Computed values

Compound	Space group	Case	Theory	Remark	Result
gallium(III) nitride	-	Li-Li pair (Li_i–Li_Ga), 0 charge state, S = 1/2, symmetry close to Cs	PBEsol on HSE06 geometries	-	total net spin on gallium atoms 0.00 electrons; total net spin on lithium atoms 0.02 electrons; total net spin on nitrogen atoms 0.98 electrons
monoclinic gallia	-	vacancy-Sn pair (V_Ga–Sn_Ga), defect charge -1, electron spin 1/2, sites Ga (CN 4, ⟨Ga–O⟩ = 1.84 Å) and Ga (CN 4, ⟨Ga–O⟩ = 1.84 Å), point symmetry close to Cs	HSE06	this charge is never the stable one	total net spin on gallium atoms -0.02 electrons; total net spin on oxygen atoms 1.02 electrons; total net spin on tin atoms 0.00 electrons
indium gallium zinc oxide	P2/m, #10	Li-Li pair (Li_Zn–Li_Zn), Ga/Zn row ordering, q = -1, S = 1/2, near-Cs symmetry	HSE06	-	total net spin on gallium atoms -0.01 electrons; total net spin on indium atoms 0.00 electrons; total net spin on lithium atoms -0.01 electrons; total net spin on oxygen atoms 1.02 electrons; total net spin on zinc atoms 0.00 electrons
zinc-blende GaP	F-43m	O on P's site next to a vacancy of Ga, charge 0, spin 1, about C3v symmetry	PBEsol on HSE06 geometries	-	total net spin on gallium atoms 0.24 electrons; total net spin on oxygen atoms 0.00 electrons; total net spin on phosphorus atoms 1.76 electrons